Calculated properties

| crystal | space group | case | functional | perpendicular strain ε⊥ along the (0001) normal [%] |
|---|---|---|---|---|
| HfTe2 | P63mc | -1.6% biaxial strain in the (0001) plane | r²SCAN+D3(BJ) | 0.769 |
| MnCr2SiSe6 | R3 | -2% biaxial strain in the (0001) plane | HSE | 1.702 |
| Cd3ZnS2Te2 | R3m, #160 | (0001)-plane biaxial strain: -0.5% | HSE | 0.364 |
| Mg2ZnBN3 | P63/mmc, #194 | (0001)-plane biaxial strain: -0.75% | HSE | 0.312 |
| ZnMn2CrO6 | R3, #146 | (0001)-plane biaxial strain: -0.75% | r²SCAN | 0.757 |
| TiMoSe2Te2 | P3m1, #156 | (0001)-plane biaxial strain: +2.4% | r²SCAN+rVV10 | -1.282 |
| Ga4Al3P3Sb4 | R3m, #160 | (0001)-plane biaxial strain: -1.6% | r²SCAN | 0.754 |
| Pb2STe | R3m, #160 | (0001)-plane biaxial strain: -1% | r²SCAN | 1.053 |
| Ga4P2AsSb | P3m1, #156 | (0001)-plane biaxial strain: +1.5% | r²SCAN | -0.530 |
| ZnMn2TiO6 | R3, #146 | (0001)-plane biaxial strain: -0.75% | HSE | 0.644 |
| Ge6SiC | P3m1, #156 | (0001)-plane biaxial strain: -2.4% | r²SCAN | 0.812 |
| CoCu2 | P-3m1 | -1.5% biaxial strain in the (0001) plane | GGA-PBEsol | 0.982 |